First-principles data

With PBE+U, we obtain for monoclinic Cr7SbO12 (space group Cm, No. 8) a net magnetic moment of 1.05 μB per atom.
Calculations on a sheet of Cd3Pb2SiCl18 with PBEsol+D3(BJ) yield a formation energy of -1.01 eV per atom.